At the CCSD(T)//ωB97X-D3(BJ) level, the protonolysis reaction BHCl₂(g) + H₂(g) → BH₂Cl(g) + HCl(g) (remark: the same calculation in ωB97M-V missed its lab check on activation energies) shows an activation enthalpy at 298 K (from separated reactants, singlet path) of 149.0 kJ/mol. At the HSE06 at r2SCAN's lattice level, the Sn_Ga-Be_Ga associate in beta-gallia (C2/m, no. 12) (charge +1, at a 4-fold site of Ga and a 6-fold site of Ga, Cs symmetry) shows a mean distance from Be to 2 O neighbours (for the defect's Be) of 1.592 Å. According to HSE, an O atom (bonded to 1 Si at 1.63 Å and 2 Zr at 2.17 to 2.33 Å; 4.8 Å from the defect's centre; 0.1 Å into the amorphous ZrO2 from the interface) at an O vacancy (charge +2; 2.8 Å into the amorphous ZrO2 from the interface) in a stack of amorphous ZrO2 on amorphous SiO2 (remark: one small model of the interface; includes a wider rearrangement of the stack; atoms move off their sites) has an intrinsic-atomic-orbital (IAO) charge of O (ground state) of -0.91 e. At the optB88-vdW//rev-vdW-DF2 level, the reaction AlH(CH3)2* → AlH(CH3)* + CH3* on Al-terminated θ-CuAl2(001) precovered with 3.8 (Cp) per nm² (surface cell area 1.83 nm²) (remark: this method puts whole depositions too far uphill; the surface itself rearranges; an adsorbed state may be short-lived; the search may have missed a lower arrangement of the layer) shows a reaction energy (each species adsorbed separately) of 1.08 eV. At the ωB97M-V//r2SCAN+rVV10 level, the reaction AlMe3 → AlMe2* + Me* (dissociative adsorption) on pristine InP(110) surface (1.47 nm² surface cell) (remark: r2SCAN+rVV10 missed its lab check on barriers) shows an activation barrier (from the adsorbed state) of 0.34 eV, a transition-state energy (relative to the separated reactants) of -1.05 eV and a reverse barrier of 0.35 eV. At the PBEsol on HSE06 geometries level, Si on Al's site next to a vacancy of O in θ-Al2O3 (C2/m) (charge 0, spin 1/2, on the Al site with 4 O at a mean 1.77 Å and the O site with 3 Al at a mean 1.79 Å, about C1 symmetry, nucleus: O with 3 Al at 1.76 to 1.86 Å, 3.36 Å from the atom with the most spin) shows an isotropic ¹⁷O hyperfine coupling a of -35.6 MHz, an axial ¹⁷O hyperfine coupling b (A∥ = a + 2b) of -2.29 MHz, a quadrupole coupling eQVzz/h of ¹⁷O of 4.00 MHz and a net spin on the atom (in its Voronoi cell) of 0.022 electrons. At the HSE06 on r2SCAN geometries level, a Zn atom (bonded to 4 O; 3.78 Å from the defect) at an O vacancy with one H 4.0 Å away (charge +1; as H on metal; the missing O was bonded to 1 In and 2 Zn; the metals nearest to the vacant site are Zn at 1.8 Å, In at 2.2 Å, Zn at 2.3 Å, In at 2.8 Å and Ga at 3.1 Å) in amorphous phase of InGaZnO₄ (270 K/ps quench) (remark: such values missed their lab check; a learned potential made the glass; includes a lasting rearrangement of the glass) shows a quadrupole coupling C_Q of ⁶⁷Zn of 32.2 MHz. According to DD-r2SCAN, a C_O center in hexagonal lanthanum(III) oxide (total magnetic moment 0 μB for q = +4 and 1 μB for q = +3, metastable configuration at q = +3) (remark: it has rearranged away from the named sites; one charge is never the lowest (negative U); the host also self-traps holes; such barriers missed their lab check, and real ones can be far lower) has a classical capture barrier from the configuration-coordinate curves (hole capture at charge +3) of 0.68 eV and a Marcus capture barrier (hole capture at charge +3) of 0.89 eV. According to r²SCAN, an In atom (bonded to 5 O; 3.10 Å from the defect) at interstitial H (charge -1; as H on metal; nearest metals Ga at 1.7 Å, Zn at 2.2 Å, In at 2.2 Å, Zn at 2.8 Å and In at 3.1 Å) in amorphous In-Ga-Zn oxide (In:Ga:Zn = 1:1:2) (remark: such values missed their lab check, which had only other elements; a learned potential made the glass; usually not the lowest form at this charge; the sign means little, as η is near 1) has a quadrupole coupling C_Q of ¹¹⁵In of -196 MHz and a field-gradient asymmetry η of 0.95. At the r2SCAN+rVV10 level, MeOH adsorbed on AlN(10-10), with one NH2 on each top Al and one H on each top N (coverage 1.08 per nm², intact) shows a net Bader charge on the adsorbate of -0.07 e and a vacuum level shift on adsorption of -0.07 eV. At the r2SCAN+rVV10 level, one He atom in glassy SiO_x at x = 1.75 (Si₄₀O₇₀ structural model) (at one cell's bottleneck, in a ring of 7 Si and 6 O atoms, centred 2.45 Å from the nearest atom of the undisturbed glass, closest contact He to O 2.52 Å, at the transition state) (remark: the glass is a bond-switching model) shows a Bader charge of He of -0.01 e, a largest displacement of an atom of the glass of 0.07 Å and a strain energy of the glass of 0.01 eV. According to r²SCAN, the S_C-Mg_C associate in diamond (carbon) (ground-state structure at each charge state q) has a relaxation volume (charge 0) of 16.4 Å³, a slope of the formation energy with tensile biaxial strain in the (001) plane (charge 0) of -826 meV/%, a slope of the formation energy with tensile strain under uniaxial stress along [110] (charge 0, minimum over orientations) of -526 meV/% and a slope of the formation energy with tensile strain under uniaxial stress along [110] (charge 0, maximum over orientations) of -289 meV/%. According to a mean-field microkinetic model on rev-vdW-DF2 (worse than guessing on published processes), thermal ALD of HfSi on Si-terminated HfSi(210) (axes b < c < a) from Hf(CH3)2Cp2, then SiCl4, then H2 (doses: 10 Pa for 2 s then 100 Pa for 10 s then 100 Pa for 10 s, with 5 s purges) (remark: this model missed its lab check; the model has no sink for the precursor's carbon, so any that stays limits growth; some by-products' volatility is assumed; no growth of HfSi, with solid HfC favoured; that may be false, as this functional puts deposition too far uphill) has a net Hf growth per cycle (100 °C) of 0.00 atoms/nm², a net Si growth per cycle (100 °C) of 0.00 atoms/nm², a net Hf growth per cycle (200 °C) of 0.00 atoms/nm² and a net Si growth per cycle (200 °C) of 0.032 atoms/nm². According to LAK on r2SCAN geometries, a Zn atom (bonded to 4 O; 3.63 Å from the defect) at an O vacancy with one H 3.5 Å away (charge -1; as H on metal; the missing O was bonded to 2 Ga and 1 Zn; the metals nearest to the vacant site are Ga at 1.3 Å, Ga at 1.8 Å, Zn at 2.1 Å, Ga at 3.2 Å and Ga at 3.5 Å) in amorphous gallium zinc oxide with an atomic Ga:Zn ratio of 2:1 (remark: such values missed their lab check; a learned potential made the glass; metals trap two of the electrons; the sign means little, as η is near 1) has a quadrupole coupling C_Q of ⁶⁷Zn of -20.9 MHz. According to HSE06 on r2SCAN geometries, one impact of a neutral 50 eV Ar atom on α-quartz SiO2(0001) with 9.7 geminal silanols per nm², after adding 5.6 HF per nm² (incident along the normal, aimed at a point 0.1 Å from the highest Si atom, on a line that passes 0.63 Å from O 3.1 Å above the top and 0.63 Å from H 2.6 Å above the top, slab at 0 K, at the moment of the greatest force on the projectile) (remark: not checked against measurements; one trajectory, not a mean) has a potential energy (relative to the slab at rest and the projectile far away) of 13.26 eV. According to RPBE on rescaled r2SCAN geometries, a Bᵢ center in tungsten monocarbide (P6̄m2, no. 187) (in equilibrium with B₂H₆ and H₂ at 1 bar each, compound phases excluded) (remark: not checked against measurements) has a log10 of the solubility in B atoms per host atom (100 °C) of -6.6. At the PBEsol on rescaled r2SCAN geometries level, a free-standing 5 nm thick (111) film of Au (Fm-3m) (21 atomic layers) (remark: not checked against measurements) shows an excess energy over the bulk crystal (0 K) of 0.042 eV/atom and an excess energy per nominal surface area (0 K) of 0.98 J/m². According to PBEsol on r2SCAN+rVV10 geometries, a polar o-phase (Pca21) Hf₀.₅Zr₀.₅O₂ (001) film with 6 layers of metal ions and vacuum on both sides (polar axis c, Hf and Zr in alternate planes, 1×2 cell, with 2 × (OH⁻ added on the positive face and H⁺ added on the negative face), doped with 1 Y for Hf and 1 interstitial H per 53 Å² cell, dopants in the middle layers) (remark: not checked against measurements; sensitive to the arrangement of H; its sign can depend on which middle layer the dopants took) has a change on doping in the vacuum-level step (polarization's positive face minus polarization's negative face) of 0.19 eV. According to ωB97M-V//r2SCAN+rVV10, the ligand transfer F* + BCl3 → Cl* + BFCl2, which hands Cl to a top Y atom (originally bonded to 8 F) on YF3(010) (1.66 nm² cell) (remark: not checked against measurements) has an energy of the most strongly bound state found (relative to the separated reactants) of -1.63 eV and a reaction energy (from the most strongly bound state found to the separated products) of 1.10 eV. According to GGA-PBEsol, the band of the C-O stretch of CO bonded to Ru (the lower in wavenumber of 2 such; one mode per cell) at the reacting site after the step Ru(dmbd)(CO)3 → Ru(dmbd)(CO)2* + CO (dmbd = 2,3-dimethylbutadiene) on β-Si₃N₄(0001) covered with NH₂ (6.0 nm⁻²) and NH (6.0 nm⁻²) (cell area 1.5 nm²) (remark: the product may have lower forms) has a mean length of the stretching bonds of 1.171 Å. According to r2SCAN on HSE06 geometries, an Os_Zr center in m-zirconium oxide (charge -1, spin 1/2, about C1 symmetry, nucleus: O with 3 Zr at 2.14 to 2.28 Å and 1 Os at 2.16 Å, 2.16 Å from the atom with the most spin) has a quadrupole coupling eQVzz/h of ¹⁷O of -2.61 MHz and a net spin on the atom (in its Voronoi cell) of 0.025 electrons. At the HSE06 on r2SCAN geometries level, AlAs (F-43m) at a substitutional Si doping level of 3.4×10²⁰ cm⁻³ (Al-site dopant fraction x = 1.56%) (periodically doped with neutral impurities, r2SCAN cell parameters from before doping, excluding SOC) (remark: not checked against measurements) shows a band velocity relative to the undoped band's (corrected for the array's band folding, at the Fermi surface) of 0.97, a spectral weight kept by the unfolded band (at the Fermi surface) of 94 %, a share of the band on Si (at the Fermi surface) of 5.1 % and a share of the band on the replaced atom before doping (at the Fermi surface) of 0.9 %. According to r2SCAN-D4/SMD//B3LYP-D4, the aqueous oxidation of the Ge-Si bond of Ge(OSiH3)2(SiH3)-SiH3 (a cluster model of SiGe under its native oxide) by H2O2 (3 further explicit waters, etchant at 1 mol/L, multistep oxidation) (remark: this method missed its lab check; in ωB97M-V/SMD it lies below a neighboring minimum, so is no barrier from that side) has a Gibbs energy of the first transition state relative to the separated reactants (Si-O forms and 2 H transfers, 25 °C) of 57.5 kJ/mol. At the HSE level, a Zn_Mg center in magnesium monoxide (Fm3̄m, no. 225) (charge +1, spin 1/2, about D2h symmetry, nucleus: O with 1 Zn at 2.07 Å and 5 Mg at 2.11 to 2.16 Å, 2.9 Å from the atom with the most spin, mean of 2 alike) shows a principal ¹⁷O hyperfine value (smallest in size) of 7.95 MHz, a principal ¹⁷O hyperfine value (middle in size) of 8.10 MHz, a principal ¹⁷O hyperfine value (largest in size) of -57.3 MHz and a core-polarization part of the isotropic ¹⁷O hyperfine coupling of 18.3 MHz.